DFT results

1. Cu2GaGeLa in P4/nmm, (1 0 0) surface, film thickness 8.4 Å: PBEsol specific surface energy 1.4 J/m2